Computed values

[ωB97M-V/SMD//B3LYP-D4] In–O bond cleavage in In(OH)2(H2O)-OIn(OH)2(H2O) (a cluster model of In2O3) by H2SO4 in aqueous solution, 1 M pre-complexed etchant, +3 explicit H2O, new metal-ligand bond forms first (remark: this method missed its lab check; includes the metal's uptake of water; the metal may hold too few waters; forms with a further bridge, which can be much lower, were left out): electronic energy of the intermediate relative to the separated reactants (with the bond whole and a new group other than water on the metal) = -241.0 kJ/mol, electronic energy of the second transition state relative to the separated reactants (In-O breaks) = -189.7 kJ/mol
[ωB97M-V/SMD//B3LYP-D4] OH⁻ attack on the Ge-Ge bond of Ge(OGeH3)(GeH3)2-GeH3 in aqueous solution (cluster model of native-oxide-covered germanium), microsolvated by 3 additional H2O, c(etchant) = 1 mol/L, direct path without an adduct (remark: this method missed its lab check; a structure keeps a stray imaginary mode): electronic energy of the intermediate relative to the separated reactants (with the bond broken and a new group on the center) = -11.1 kJ/mol